Formula & Symmetry & System & Functional & Remark & Result \\
\hline
(2×2)-O_hcp/Ru(0001) at θ_O = 0.25 & - & N atom (bonded to 2 H and C, and to Ru of the surface; donating an H bond to O) of intact adsorbed aniline, at a coverage of 0.99/nm² & r2SCAN ΔSCF on r2SCAN+rVV10 geometries & not checked against measurements & core-level N 1s binding-energy shift (relative to N bonded to 2 H and C in gaseous aniline, after adding the adsorbate-free surface's work function) -0.13 eV; initial-state part of the N 1s shift (relative to N bonded to 2 H and C in gaseous aniline, after adding the adsorbate-free surface's work function) 2.43 eV; final-state (screening) part of the N 1s shift (relative to N bonded to 2 H and C in gaseous aniline, after adding the adsorbate-free surface's work function) -2.56 eV \\
adsorbate-free Mo(110) & - & N atom (in C8H24N4Ta; bonded to 2 C and Ta, and to Mo of the surface; N-C 1.45 to 1.47 Å, N-Ta 2.35 Å, N-surface Mo 2.19 Å) of reacted Ta(NMe2)5 (split into C8H24N4Ta (on Mo) and C2H6N (on Mo)), at a coverage of 0.89/nm² & RPBE ΔSCF on r2SCAN+rVV10 geometries & not checked against measurements; other products may be lower & N 1s core-level shift (CLS) referenced to the average of the distinct N sites bonded to 2 C and Ta in a free Ta(NMe2)5 molecule, with the adsorbate-free substrate's work function added 0.27 eV \\
cubic B1 N1 & F$\bar{4}$3m & H$_{i}$ defect, charge +1, atom: N with 1 H at 1.01 Å and 3 B at 1.56 Å, 1.0 Å from the defect & HSE06 ΔSCF on r2SCAN geometries & such values missed their lab check & change in nitrogen 1s binding energy from its perfect-crystal value 1.48 eV \\
α-cristobalite SiO$_{2}$(101) with 4.9 Q³ silanols/nm² & - & N atom (in a molecule with no bond to the surface; bonded to 2 H and N; accepting an H bond from O; one of 2 alike) of intact adsorbed N2H4, at a coverage of 0.61/nm² & PBEsol ΔSCF on r2SCAN+rVV10 geometries & not checked against measurements & N 1s core-level shift (CLS) from the line of N with bonds to 2 H and to N in gas-phase N$_{2}$H$_{4}$ 0.75 eV \\
hydroxyl-terminated α-Al$_{2}$O$_{3}$(0001) at a bridging OH coverage of 15.3 nm⁻² & - & N atom (in NH2; bonded to 2 H, and to O of the surface; accepting an H bond from O) of reacted NH (turned into NH2 (with H from the slab, on O)), at a coverage of 0.73/nm² & r2SCAN ΔSCF on r2SCAN+rVV10 geometries & not checked against measurements; other products may be lower & N 1s chemical shift referenced to the nitrogen atom bonded to 3 H in the free NH$_{3}$ molecule -0.99 eV; initial-state term of ΔE$_{B}$(N 1s) relative to N attached to 3 H in NH$_{3}$ gas 1.04 eV; core-hole screening part of the N 1s CLS relative to N coordinated to 3 H in an isolated NH$_{3}$ molecule -2.03 eV \\
clean amorphous InGaZnO$_{4}$ & - & N atom (bonded to 2 C and Si, and to Zn of the surface) of intact adsorbed SiH3(NMe2), at a coverage of 0.86/nm² & HSE06 ΔSCF on r2SCAN+rVV10 geometries & not checked against measurements; one small patch, and a learned potential made the glass; at best metastable, as a reacted form is lower & core-level N 1s binding-energy shift (relative to N bonded to 2 C and Si in gaseous SiH3(NMe2)) 0.24 eV \\
clean TiN(100) surface & - & N atom (in C2H6N; bonded to 2 C, and to Ti of the surface) of the adsorbed product of the step SiMe2(NMe2)2 → SiMe2(NMe2)* + NMe2*, at a coverage of 0.86/nm² & r2SCAN ΔSCF on r2SCAN+rVV10 geometries & not checked against measurements; the product may have lower forms & binding-energy shift ΔE$_{B}$ of the N 1s level from that of N bound to 2 C and Si in gaseous (CH3)2Si[N(CH3)2]2 after addition of the adsorbate-free surface's work function φ -3.10 eV; initial-state part of the N 1s shift (relative to N bonded to 2 C and Si in gaseous SiMe2(NMe2)2, after adding the adsorbate-free surface's work function) -0.44 eV; final-state (screening) part of the N 1s shift (relative to N bonded to 2 C and Si in gaseous SiMe2(NMe2)2, after adding the adsorbate-free surface's work function) -2.66 eV \\
orthorhombic N2 O1 Si2 & Cmc2$_{1}$ & Va$_{O}$ defect, charge +2, atom: N with 3 Si at 1.64 to 1.77 Å, 2.7 Å from the defect & r2SCAN ΔSCF & such values missed their lab check & change in nitrogen 1s binding energy from its perfect-crystal value 2.03 eV; initial-state term of ΔE$_{B}$(N 1s) (defective minus perfect crystal) 2.18 eV; screening contribution to the N 1s binding-energy shift with respect to the pristine crystal -0.15 eV \\
pair of (001) TiN electrodes separated by amorphous HfO$_{2}$ and amorphous SiO$_{2}$ (stack enriched in O by 1.7 atoms/nm²) & - & N atom (bonded to 1 Al at 2.02 Å, 4 Ti at 2.14 to 2.23 Å and 1 Hf at 2.33 Å; bonded to the added Al; in the electrode's outer plane against the amorphous HfO2) at Al on Ti's site (in the electrode's outer plane against the amorphous HfO2) in a stack & LAK ΔSCF on r2SCAN geometries & atoms' shifts narrowly missed their lab check; one small model of the interface & N 1s BE shift vs. the same atom without the defect -0.21 eV \\
adsorbate-free Rh(111) & - & N atom (in C8H24N4Ta; bonded to 2 C and Ta; N-C 1.44 Å, N-Ta 2.06 Å) of reacted Ta(NMe2)5 (split into C8H24N4Ta (on Rh) and C2H6N (on Rh)), at a coverage of 1.01/nm² & r2SCAN ΔSCF on r2SCAN+rVV10 geometries & not checked against measurements; other products may be lower; the hole is probably overscreened in this small cell; a charge-transfer final state, so the main line may lie higher & N 1s core-level shift (CLS) referenced to the average of the distinct N sites bonded to 2 C and Ta in a free Ta(NMe2)5 molecule, with the adsorbate-free substrate's work function added 0.20 eV; final-state (screening) part of the N 1s shift (relative to N bonded to 2 C and Ta in gaseous Ta(NMe2)5, the mean over its unlike such atoms, after adding the adsorbate-free surface's work function) -1.61 eV \\
OH-terminated GaN(0001) with H$_{2}$O replacing OH on one in four of the top Ga atoms & - & surface N atom (bonded to 4 Ga; 2.5 Å below the surface's top heavy atom; one of 12 alike) & HSE06 ΔSCF on r2SCAN+rVV10 geometries & its lab check passed, but had no case like this; the slab has an unscreened polarization field; the surface is metastable, as it has a lower form; the slab's own field lowers the top's lines by roughly 0.2 eV against the substrate's & nitrogen 1s core-electron binding energy shift (ΔCEBE) from the same level in the substrate 0.02 eV \\
clean wurtzite ZnO(10$\bar{1}$0) & - & N atom (in C3H8N; bonded to 2 C, and to 2 Zn of the surface) of the adsorbed product of the step Hf(NEtMe)4 → Hf(NEtMe)3* + NEtMe*, at a coverage of 0.75/nm² & HSE06 ΔSCF on r2SCAN+rVV10 geometries & not checked against measurements; the product may have lower forms & ΔBE(N 1s) relative to N bonded to 2 C and 1 Hf in Hf(NEtMe)4(g) 0.03 eV \\
adsorbate-free Al(111) & - & N atom (in C6H18HfN3; bonded to 2 C and Hf; one of 2 alike) of the adsorbed product of the step Hf(NMe2)4 → Hf(NMe2)3* + NMe2*, at a coverage of 0.91/nm² & r2SCAN ΔSCF on r2SCAN+rVV10 geometries & not checked against measurements; the product may have lower forms; the hole is probably overscreened in this small cell & N 1s core-level shift relative to N bonded to 2 C and Hf in gas-phase Hf(NMe2)4 (adsorbate-free surface's work function added) -0.65 eV; final-state (screening) part of the N 1s shift (relative to N bonded to 2 C and Hf in gaseous Hf(NMe2)4, after adding the adsorbate-free surface's work function) -1.87 eV \\
wurtzite AlN & - & O$_{N}$ defect, charge -1, atom: N with 4 Al at 1.83 to 1.91 Å, 4.2 Å from the defect & r2SCAN ΔSCF & such values missed their lab check & change in nitrogen 1s binding energy from its perfect-crystal value -1.00 eV; initial-state term of ΔE$_{B}$(N 1s) (defective minus perfect crystal) -0.89 eV; screening contribution to the N 1s binding-energy shift with respect to the pristine crystal -0.11 eV \\
cubic C & Fd$\bar{3}$m & N$_{C}$–O$_{C}$ pair, charge +1, atom: N with 3 C at 1.46 Å, part of the defect & r2SCAN ΔSCF & such values missed their lab check & N 1s XPS chemical shift vs. N on the C site (q = +1) -3.31 eV; N 1s initial-state CLS vs. N_C (q = +1) -4.01 eV; N 1s XPS shift due to final-state effects (referenced to nitrogen substituting for carbon in the +1 charge state) 0.70 eV \\
hydroxylated monoclinic ZrO$_{2}$($\bar{1}$11) surface (4.5 bridging OH/nm²) & - & N atom (in C6H6N; bonded to H and C, and to Zr of the surface) of the adsorbed product of the step OH* + aniline → NHPh* + H2O, at a coverage of 0.75/nm² & PBEsol ΔSCF on r2SCAN+rVV10 geometries & not checked against measurements; the product may have lower forms & N 1s binding energy shift relative to N bonded to 2 H and C in gas-phase aniline -3.22 eV \\
GaN capped with Si$_{3}$N$_{4}$ on its polar surfaces & - & N atom (bonded to 2 Si at 1.69 Å with an angle of 131°; 4.8 Å from the defect's centre; 1.6 Å into the amorphous Si3N4 from the interface at the N face (000-1) of GaN) at an N vacancy (charge -1; 5.5 Å into the amorphous Si3N4 from the interface at the Ga face (0001) of GaN) in a stack & HSE06 ΔSCF & atoms' shifts narrowly missed their lab check; one small model of the interface; includes a wider rearrangement of the stack; atoms move off their sites; a bond of the stack has broken; includes this model's interface dipole & ΔBE(N 1s) vs. the interior average of defect-free GaN -1.30 eV \\
clean RuAl(110) surface & - & N atom (bonded to 2 C and Ti; N-C 1.45 Å, N-Ti 1.99 Å) of intact adsorbed Ti(NMe2)4, at a coverage of 1.00/nm² & r2SCAN ΔSCF on r2SCAN+rVV10 geometries & not checked against measurements; the hole is probably overscreened in this small cell; a charge-transfer final state, so the main line may lie higher & Fermi-referenced N 1s BE plus the adsorbate-free surface's work function, minus the 1s BE of nitrogen bonded to 2 C and Ti in gas-phase TDMAT -0.42 eV; final-state (screening) part of the N 1s shift (relative to N bonded to 2 C and Ti in gaseous Ti(NMe2)4, after adding the adsorbate-free surface's work function) -1.76 eV \\
bare Cu(111) & - & N atom (bonded to 2 C, and to Cu of the surface) of intact adsorbed imidazole, coverage 1.14 per nm² & RPBE ΔSCF on r2SCAN+rVV10 geometries & not checked against measurements; the hole is probably overscreened in this small cell & core-level N 1s binding-energy shift (relative to N bonded to 2 C in gaseous imidazole, after adding the adsorbate-free surface's work function) 0.01 eV \\
Si$_{3}$N$_{4}$ on (111)-oriented Si & - & N atom (bonded to 2 Si at 1.63 to 1.64 Å with an angle of 144°; 2.7 Å into the amorphous Si3N4 from the interface) in a stack & HSE06 ΔSCF & atoms' shifts narrowly missed their lab check; one small model of the interface & E$_{B}$ − ⟨E$_{B}$⟩ for N 1s (average taken inside the amorphous Si$_{3}$N$_{4}$) -2.31 eV \\
hydroxylated monoclinic HfO2(-111), with 2.3 terminal OH and 2.3 bridging OH per nm² & - & N atom (bonded to H, N and C; donating an H bond to O) of intact adsorbed benzotriazole, coverage 0.76 per nm² & HSE06 ΔSCF on r2SCAN+rVV10 geometries & not checked against measurements & core-level N 1s binding-energy shift (relative to N bonded to H, C and N in gaseous benzotriazole) -1.03 eV \\
bare C54-TiSi2(001) & - & N atom (bonded to H and 2 C, and to Ti of the surface) of intact adsorbed HNMe2, coverage 0.64 per nm² & r2SCAN ΔSCF on r2SCAN+rVV10 geometries & not checked against measurements; the thin slab distorts; the surface is metastable, as it has a lower form & core-level N 1s binding-energy shift (relative to N bonded to H and 2 C in gaseous HNMe2, after adding the adsorbate-free surface's work function) -0.44 eV; initial-state part of the N 1s shift (relative to N bonded to H and 2 C in gaseous HNMe2, after adding the adsorbate-free surface's work function) 2.12 eV; final-state (screening) part of the N 1s shift (relative to N bonded to H and 2 C in gaseous HNMe2, after adding the adsorbate-free surface's work function) -2.56 eV \\
SiO$_{2}$ on (1$\bar{1}$00) GaN & - & N atom (bonded to 1 Si at 1.79 Å and 3 Ga at 1.96 to 2.00 Å; 0.7 Å into the GaN from the interface) in a stack & HSE06 ΔSCF & atoms' shifts narrowly missed their lab check; one small model of the interface & E$_{B}$ − ⟨E$_{B}$⟩ for N 1s (average taken inside the GaN) 0.41 eV \\
4H-SiC & P63mc & F on C's site next to N on C's site, 4H polytype, charge 0, on the C site with 4 Si at 1.89 Å and the C site with 4 Si at 1.88 to 1.90 Å, atom: N with 3 Si at 1.74 to 1.80 Å and 1 F at 2.25 Å, part of the defect & r2SCAN ΔSCF & such values missed their lab check & N 1s XPS chemical shift vs. N on the C site (q = +1) -2.25 eV; N 1s initial-state CLS vs. N_C (q = +1) -2.54 eV; N 1s XPS shift due to final-state effects (referenced to nitrogen substituting for carbon in the +1 charge state) 0.29 eV \\